When an AuSn$_2$Sb(11-20) slab (space group R3m, No. 160) (6.2 Å thick) is calculated with HSEsol (remark: doubtful: it includes the strain energy of another functional's geometry), the surface energy is 0.46 J/m².
When a Co$_3$Al(11-20) slab (space group P-6m2, No. 187) (7.7 Å thick) is calculated with MS-PBEl (remark: doubtful: it includes the strain energy of another functional's geometry), the surface energy is 2.00 J/m².